First-principles data

We ran r2SCAN molecular dynamics on the recoil ejection of SiF from the surface of Si(111), with one H on each top Si atom, then modified (H replaced by F: 0.9 per nm²) (kick along the outward normal to the group SiF as a whole, which has 3 Si-Si bonds to the surface and whose Si lies 1.63 Å below the highest atom, 1.15 nm² cell at 0 K, one trajectory after a recoil of 8.119 eV) and found that its outward normal displacement Δz of SiF at 10.3 fs is 0.58 Å, its outward normal displacement Δz of SiF at 19.3 fs is 1.02 Å, its outward normal displacement Δz of SiF at 32.8 fs is 1.54 Å, its outward normal displacement Δz of SiF at 49.3 fs is 2.04 Å, its outward normal displacement Δz of SiF at 68.8 fs is 2.53 Å and its outward normal displacement Δz of SiF at 92.8 fs is 3.03 Å.